{"compound": "Ga3AlIn4S2Se6", "space_group": "P3m1, trigonal", "method": "revPBE+D3(BJ)", "calculated band gap Eg [eV]": 0.6}